Calculated properties

When B at the coincidence interface of Ru(0001) with β-Si<sub>3</sub>N<sub>4</sub>(0001) (1.58 nm² of interface per solute atom, surface cell ratio 25:3, relative rotation 30°, residual Si<sub>3</sub>N<sub>4</sub> strain 2.6% / 2.6%) is calculated with DFT-r2SCAN (remark: not checked against measurements; an idealized interface, with no sites tried inside the Si3N4; includes a transfer of charge that parted faces wouldn't have), the free-surface segregation energy (interstitial, bulk Ru reference, solute on the Si<sub>3</sub>N<sub>4</sub> fracture face, negative = binding) is -0.65 eV.
We ran r2SCAN+rVV10 on the reaction O-SiMe3* + GaMe3 → O-GaMe2* + SiMe4 (inhibitor's displacement; following O-H* + SiMe3(NMe2) → O-SiMe3* + HNMe2; the grafted Si is bonded to one O of the surface) on α-cristobalite SiO<sub>2</sub>(101) with single silanols (one OH per surface Si) at 4.9 per nm² (1.63 nm² supercell) and found that its transition-state interatomic distance of the Ga–O bond made in the reaction is 1.96 Å, its transition-state interatomic distance of the Si–C bond made in the reaction is 2.34 Å, its R(Si-O) in the transition-state geometry, bond broken is 2.14 Å, its R(Ga-C) in the transition-state geometry, bond broken is 2.11 Å and its lower bound on the imaginary mode frequency at the first-order saddle point is 187 cm-1.
We ran optB88-vdW//rev-vdW-DF2 on MoBr<sub>2</sub>_ads + H_ads → MoBr_ads + HBr_ads on Mo<sub>2</sub>N(001) (β phase, Mo/N-terminated) (remark: this method puts whole depositions too far uphill) and found that its ΔE<sub>rxn</sub> (species adsorbed separately) is 2.30 eV.
We ran r2SCAN+rVV10 on a C atom (bonded to 2 H and 2 C; one of 2 alike) of intact adsorbed Ru(EtCp)2 on pristine monoclinic ZrO<sub>2</sub>(-111) (surface coverage 0.75 nm⁻²) and found that its shortest C-H bond distance is 1.09 Å, its longest C–H bond length is 1.10 Å, its lower end of the C–C bond-length range is 1.50 Å, its longest C–C bond length is 1.53 Å and its vertical offset Δz from the highest non-H atom of the pre-adsorption surface is 4.1 Å.
When polar orthorhombic HfO<sub>2</sub> (space group 29) with cation-site Y at 6.25% and compensating O vacancies on 1.56% of the O sublattice (single-domain (111) epitaxial film at -2% in-plane biaxial strain, single Hf<sub>30</sub>Y<sub>2</sub>O<sub>63</sub> SQS, 1 ∥ long axis, 3 ∥ polarization defined relative to the fluorite phase) is calculated with r2SCAN+rVV10 (remark: not checked against measurements), the elastic stiffness C<sub>11</sub> is 431 GPa, the elastic stiffness C<sub>22</sub> is 413 GPa, the elastic stiffness C<sub>33</sub> is 403 GPa, the elastic stiffness C<sub>23</sub> is 142 GPa, the elastic stiffness C<sub>13</sub> is 144 GPa and the elastic stiffness C<sub>12</sub> is 182 GPa.
When W in place of one Al atom in the top plane of the Al/Ni-terminated NiAl(110) surface is calculated with BEEF-vdW on rescaled rev-vdW-DF2 geometries (remark: the same calculation in rev-vdW-DF2 missed its lab check on pure metals), the E<sub>sub</sub> (W replacing Al, solid W and Al as references) is 2.73 eV and the energy change on moving the impurity to this site from an equivalent site 4.2 Å below the surface is 0.28 eV.
We ran r2SCAN with semicore states on an O atom (bonded to 1 Ga and 2 Zn at 1.83 to 1.93 Å) in amorphous InGaZnO4 (defect-free, quenched sample 4) (remark: such values missed their lab check; a learned potential made the glass) and found that its nuclear quadrupole coupling constant C_Q of ¹⁷O is 5.16 MHz.
We ran optB86b-vdW on a bilayer of α-In2Se3-type Ga2S3 (fourfold side up) on α-In2Se3-type Ga2S3 (fourfold side down) in AbBcA BcAaB stacking (stacking notation starts at the bottom, capitals mark anions) (remark: not checked against measurements) and found that its calculated energy gap is 1.59 eV.
When Er on W's site in 2H-WS2 (P63/mmc) is calculated with r2SCAN+rVV10 with HSE06 band edges (remark: a charge may not be stable; this method missed its lab check), the lowest thermodynamically stable charge state is -3 e.
When B1-phase Al<sub>0.83</sub>Sc<sub>0.17</sub>N with Y occupying 2.08% of cation sites (fully relaxed Al<sub>39</sub>Sc<sub>8</sub>YN<sub>48</sub> supercell, one special quasi-random structure) is calculated with r2SCAN+rVV10, the CN_eff(N) is 5.8 and the mean interatomic distance from N to its bonded neighbors is 2.066 Å.
When the reaction [CeCl(H2O)7]³⁺ + Cl⁻ ⇌ [CeCl2(H2O)6]²⁺ + H2O in aqueous solution is calculated with r2SCAN-D4/SMD//B3LYP-D4 with no outer waters (remark: the same calculation in ωB97M-V/SMD missed its lab check; the method's mean absolute error on like measurements is 8.8 log units), the log stability constant (log₁₀ K) at 25 °C is 11.9.
We ran DFT-PBEsol on Ruddlesden-Popper Sr4Hf3O10 (stress-free, space group P21/c, the ideal Ruddlesden-Popper cell's axes a ≤ b, single domain at 0 K and fixed strain) (remark: the Ruddlesden-Popper cell can't hold tilts that may lower it) and found that its smallest principal component of the static permittivity tensor is 20.1, its second-largest eigenvalue of the total (electronic + ionic) dielectric tensor is 25.7 and its largest principal static dielectric constant is 32.9.
We ran transition-state theory on r2SCAN-D4//PBE0-D3(BJ) on the gas-phase reaction SnMe(NMe2)3 + NH3 → Sn(NH2)(NMe2)3 + CH4 (remark: not checked against measurements; the barrier from the reactants' complex may be much higher) and found that its log10 of the effective first-order rate constant in s⁻¹ for 100 Pa of coreactant at 200 °C is -13.7, its log10 of the effective first-order rate constant in s⁻¹ for 100 Pa of coreactant at 300 °C is -10.9 and its log10 of the effective first-order rate constant in s⁻¹ for 100 Pa of coreactant at 400 °C is -8.8.
We ran DFT-r2SCAN on an In atom (bonded to 6 O; 3.86 Å from the defect) at interstitial H (charge +1; as a hydroxyl; nearest metals In at 2.6 Å, In at 2.6 Å, Ga at 2.8 Å, In at 2.8 Å and In at 3.2 Å) in amorphous oxide of In and Ga in the atomic ratio 3:1 (remark: not checked against measurements; a learned potential made the glass; includes a lasting rearrangement of the glass; without the cell's charged background, about 0.2 eV higher per unit of positive charge; with the core hole its sign may differ) and found that its initial-state chemical shift of the In 1s binding energy from its mean in the defect-free film is 0.10 eV and its In 1s binding energy shift without final-state effects, relative to the same atom in the absence of the defect is 0.13 eV.
We ran DFT-r2SCAN on HfO<sub>2</sub>:V,N (antipolar Pbca, V = 6.25% of cations, N = 3.12% of anions) (fully relaxed Hf<sub>30</sub>V<sub>2</sub>O<sub>62</sub>N<sub>2</sub> supercell, one special quasi-random structure) (remark: not checked against measurements) and found that its energy referenced to the polar Pca21 structure is -5.2 meV per formula unit.
When the reaction Rh(Me-amd)(CO)2* → Rh(CH3NC(CH3)NCH2)(CO)2* + H* on Rh(111) (Me-amd: N,N'-dimethylacetamidinate) is calculated with harmonic transition-state theory on rev-vdW-DF2 (remark: this method missed its lab check on barriers; a bond is so stretched that an adsorbate may be little more than its pieces; a ligand is bound by another atom than usual), the log10 of the reverse rate constant in s⁻¹ at 300 °C, per site at unit coverages is 6.3.
We ran DFT-r2SCAN on a Ga atom (bonded to 4 O at 1.81 to 1.94 Å) in a-In–Ga–Zn–O with cation ratio In:Ga:Zn = 1:4:1 (quenched, defect-free, sample ID 2) (remark: such values missed their lab check; a learned potential made the glass) and found that its C_Q(⁷¹Ga) is -27.5 MHz and its electric field gradient asymmetry parameter is 0.52.
We ran optB88-vdW//rev-vdW-DF2 on adsorbed SiH<sub>4</sub> + adsorbed Br → adsorbed SiH<sub>3</sub> + adsorbed HBr on Si-terminated tetragonal WSi<sub>2</sub>(112) (remark: not checked against measurements) and found that its ΔE<sub>rxn</sub> (species adsorbed separately) is 0.76 eV.
We ran r2SCAN-D4//ωB97X-D3(BJ) on the gas-phase ligand-exchange reaction WO2Cl2 + BH3 → WH(O)2Cl + BH2Cl (remark: not checked against measurements) and found that its H(products) − H(reactants) at 298 K is 35.1 kJ/mol.
We ran r2SCAN+rVV10 with PBEsol's Born charges and ε∞ on rutile-structured TiO<sub>2</sub> with Ti-site Te substitution (2 in 8 f.u.) (one quasirandom supercell at zero stress, space group Cm, ideal rutile setting a ≤ b, single-domain response at constant strain and 0 K) (remark: this method missed its lab check; a very soft mode makes the permittivity uncertain along one axis; the cell is polar, so this may be a frozen ferroelectric's response; undoped rutile TiO2 comes out much too soft) and found that its average static dielectric constant is 316, its static dielectric constant along a is 372, its static dielectric constant along b is 372 and its zero-frequency relative permittivity for E ∥ c is 205.
When the reaction Ti(N(CH3)2)(NH2)(Cp)* → Ti(HN(CH3)2)Cp(NH)* on N/Ti-terminated TiN(100) is calculated with harmonic transition-state theory on optB88-vdW//rev-vdW-DF2 (remark: the same calculation in rev-vdW-DF2 missed its lab check on barriers; further bonds break past the saddle), the base-10 logarithm of the forward reaction rate constant in s⁻¹ at 200 °C is -4.4, the base-10 logarithm of the forward reaction rate constant in s⁻¹ at 300 °C is -1.3, the base-10 logarithm of the forward reaction rate constant in s⁻¹ at 400 °C is 0.9 and the log10 k<sub>r</sub> (s⁻¹) for the reverse reaction at 300 °C is 8.2.
We ran DFT-r2SCAN on the (110) surface of nickel silicide NiSi<sub>2</sub> (No. 225) (fluorite phase, 17.1 Å slab model, atomic positions optimized in a (1×1) cell, cleaved between atomic layers separated by 1.90 Å, each face exposing nickel and silicon, for the silicon lying 1.87 Å deeper than the outermost atom) and found that its outward displacement from the ideal bulk position is 0.05 Å, its in-plane displacement from the bulk position is 0.00 Å, its Bader effective charge Q is 0.59 e and its shortest silicon-nickel distance is 2.246 Å.
When wz-GaN:Mg,Nb with 16.7% Mg and 8.33% Nb as percentages of all cation sites (fully relaxed Ga<sub>36</sub>Mg<sub>8</sub>Nb<sub>4</sub>N<sub>48</sub> supercell, one special quasi-random structure) is calculated with DFT-HSE06 (remark: this method missed its lab check), the calculated energy gap (counting any defect levels) is 2.84 eV.
We ran HSE06 on r2SCAN+rVV10 geometries on wz-GaN:Ca,Si with 12.5% Ca and 12.5% Si as percentages of all cation sites (fully relaxed Ga<sub>36</sub>Ca<sub>6</sub>Si<sub>6</sub>N<sub>48</sub> supercell, one special quasi-random structure) (remark: this method missed its lab check) and found that its calculated energy gap (counting any defect levels) is 2.60 eV.
We ran RPBE//rev-vdW-DF2 on the SiH<sub>3</sub>Cl adsorbate on a Si/Ti-terminated (131) slab of C54-type TiSi<sub>2</sub> (bulk axes a < b < c) (remark: the same calculation in rev-vdW-DF2 missed its lab check on binding energies; some starts fell apart, so it may be short-lived) and found that its G<sub>ads</sub> (harmonic), 10 Pa, 200 °C is 0.50 eV, its G<sub>ads</sub> (harmonic), 10 Pa, 300 °C is 0.74 eV and its G<sub>ads</sub> (harmonic), 10 Pa, 400 °C is 0.99 eV.
We ran RPBE//rev-vdW-DF2 on the (103) surface of Nb-Al compound NbAl<sub>3</sub> (No. 139) (outer planes as cut: Al/Al/Nb/Al at depths of 0.0/0.6/1.2/1.7 Å, axes: 3.8 × 3.8 × 8.6 Å) (remark: not checked against measurements) and found that its work function Φ is 4.28 eV.
We ran r2SCAN with semicore states on an In atom (bonded to 6 O at 2.07 to 2.33 Å) in amorphous oxide of In and Zn in the atomic ratio 5:1 (quenched, defect-free, sample ID 1) (remark: such values missed their lab check, which had only other elements; a learned potential made the glass) and found that its C_Q(¹¹⁵In) is 353 MHz.
We ran DFT-r2SCAN on zinc-blende SiC (3C, F-43m) with 6.25% Al substitution on the C sublattice (3.0×10²¹ dopants/cm³) (periodic dopants in the neutral charge state, lattice vectors of the r2SCAN-relaxed undoped host, spin-orbit effects omitted) (remark: not checked against measurements; its carriers are neither clearly free nor bound; the valence band edge is ill-defined) and found that its calculated mean energy of the second-lowest minority-spin impurity band in the gap (above the valence band edge) is 1.31 eV, its calculated bottom of the second-lowest minority-spin impurity band in the gap (above the valence band edge) is 0.94 eV, its calculated top of the second-lowest minority-spin impurity band in the gap (above the valence band edge) is 1.66 eV, its filling of the second-lowest minority-spin impurity band in the gap is 55 %, its share on Al of the second-lowest minority-spin impurity band in the gap is 20 % and its weight of the second-lowest minority-spin in-gap impurity band on the atoms neighboring Al is 30 %.
When the first transition state in the aqueous oxidation of the In-As bond of In(OH)2(H2O)-AsH2 (a cluster model of InAs) by H2O2 with H3O⁺ (3 further explicit waters, etchant at 1 mol/L, its parts already together, multistep oxidation; at this point: As-O forms, O-O breaks and 2 H transfers) is calculated with B3LYP-D4/C-PCM, the In-As bond distance (bond to the leaving group) is 2.585 Å and the imag. freq. (abs. value) is 528 cm-1.
We ran DFT-r2SCAN on the F-for-O substitution in amorphous In-Zn oxide with 2 In to every 1 Zn (O site with O–In bonds of 2.09, 2.09 and 2.12 Å before defect formation, ε<sub>F</sub> at the CBM, μ = ½E(F<sub>2</sub>) and ½E(O<sub>2</sub>)) (remark: a learned potential made the glass; not checked against measurements; one site in one model) and found that its formation energy at charge +1 is -1.92 eV.
We ran HSE06 on r2SCAN geometries on a Ga atom (bonded to 4 O; 2.75 Å from the defect) at an O vacancy holding two H (charge 0; as two H on metals; the missing O was bonded to 3 In and 1 Ga; nearest metals Ga at 1.9 Å, In at 2.3 Å, In at 2.3 Å, In at 2.4 Å and In at 3.5 Å) in a-In–Ga–Zn–O with cation ratio In:Ga:Zn = 5:1:3 (remark: such values missed their lab check; a learned potential made the glass) and found that its C_Q(⁷¹Ga) is -9.5 MHz.
When gaseous SiPh(OMe)2⁺ (cation of: dimethoxo(phenyl)silicon) is calculated with ωB97M-V//ωB97X-D3(BJ), the multiplicity of the electronic ground state is 1.